Calculated properties

Calculations on a vacuum-separated ZrO2 (001) slab containing 8 cation planes and constructed from the non-centrosymmetric orthorhombic structure (space group Pca2_1) (polar direction c, 27 Å² surface cell with 1 H⁺ attached to the negative face and 1 OH⁻ to the positive face) with r2SCAN+rVV10 (remark: not checked against measurements) yield an average metal–oxygen bond distance for O bonded to 2 cations at the negatively poled surface of 2.01 Å, a mean QTAIM charge of O coordinated by 2 cations at the negative-polarization surface of -1.24 e, an average metal–oxygen bond distance for O bonded to 3 cations at the negatively poled surface of 2.18 Å, a mean QTAIM charge of O coordinated by 3 cations at the negative-polarization surface of -1.35 e, an average cation–OH bond length for 2-fold coordinated OH on the negative polar surface of 2.19 Å and a mean Bader charge of μ_2-OH on the face at the negative end of the polarization of -0.68 e. Calculations on an antipolar o-Hf0.5Zr0.5O2 (100) film (Pbca, freestanding, 6 cation layers thick) (indexed with a = 10.0 Å, b = 5.2 Å, c = 5.1 Å, alternating Hf/Zr planes, -3% in-plane biaxial strain, unpassivated) with r2SCAN+rVV10 (remark: not checked against measurements; it may have no barrier to the lower form; only metastable) yield an avg. bond length of surface O (CN = 2) of 2.01 Å, a mean Bader charge of 2-coordinate oxygen at the surface of -1.27 e, an avg. bond length of surface O (CN = 3) of 2.08 Å, a mean Bader charge of 3-coordinate oxygen at the surface of -1.31 e, an avg. bond length of surface O (CN = 4) of 2.21 Å and a mean Bader charge of 4-coordinate oxygen at the surface of -1.33 e. Calculations on a vacuum-separated HfO2 (110) slab containing 8 cation planes and constructed from the non-centrosymmetric orthorhombic structure (space group Pca2_1) (polar c direction, ε∥ = +1.5% (biaxial), both faces bare) with r2SCAN+rVV10 (remark: not checked against measurements) yield an avg. bond length of surface O (CN = 2) of 2.00 Å, a mean Bader charge of 2-coordinate oxygen at the surface of -1.26 e, an avg. bond length of surface O (CN = 3) of 2.12 Å and a mean Bader charge of 3-coordinate oxygen at the surface of -1.31 e. With r2SCAN+rVV10, we obtain for a β-Ga2O3(001) slab in vacuum (6 cation layers, bulk space group C2/m) (indices based on a 12.2 × 3.0 × 5.8 Å unit cell, 2×1 supercell, coverage of 1 H2O per 37 Å² on each side) (remark: not checked against measurements) an avg. bond length of surface O (CN = 2) of 1.89 Å, a mean Bader charge of 2-coordinate oxygen at the surface of -1.23 e, an avg. bond length of surface O (CN = 3) of 1.91 Å, a mean Bader charge of 3-coordinate oxygen at the surface of -1.28 e, an avg. bond length of surface O (CN = 4) of 2.01 Å and a mean Bader charge of 4-coordinate oxygen at the surface of -1.31 e. With r2SCAN+rVV10, we obtain for a free-standing θ-Al2O3(010) slab (C2/m) with 9 cation layers (indices based on a 11.8 × 2.9 × 5.6 Å unit cell, bare surfaces) (remark: not checked against measurements) an avg. bond length of surface O (CN = 2) of 1.70 Å, a mean Bader charge of 2-coordinate oxygen at the surface of -1.63 e, an avg. bond length of surface O (CN = 3) of 1.85 Å, a mean Bader charge of 3-coordinate oxygen at the surface of -1.66 e, an avg. bond length of surface O (CN = 4) of 1.97 Å and a mean Bader charge of 4-coordinate oxygen at the surface of -1.70 e. Calculations on free-standing TiO2 in the rutile structure (P42/mnm, (101) slab, thickness = 6 cation layers) (clean slab) with r2SCAN+rVV10 (remark: not checked against measurements) yield an avg. bond length of surface O (CN = 2) of 1.84 Å, a mean Bader charge of 2-coordinate oxygen at the surface of -1.10 e, an avg. bond length of surface O (CN = 3) of 2.01 Å and a mean Bader charge of 3-coordinate oxygen at the surface of -1.21 e. With r2SCAN+rVV10, we obtain for a free-standing (100) film of 5 cation layers cut from cubic (fluorite, Fm-3m) CeO2 (bare) (remark: not checked against measurements) an avg. bond length of surface O (CN = 2) of 2.17 Å, a mean Bader charge of 2-coordinate oxygen at the surface of -1.12 e, an avg. bond length of surface O (CN = 4) of 2.37 Å and a mean Bader charge of 4-coordinate oxygen at the surface of -1.22 e. With r2SCAN+rVV10, we obtain for free-standing SnO2 in the rutile structure (P42/mnm, (001) slab, thickness = 7 cation layers) (clean slab) (remark: not checked against measurements) an avg. bond length of surface O (CN = 2) of 2.04 Å and a mean Bader charge of 2-coordinate oxygen at the surface of -1.17 e.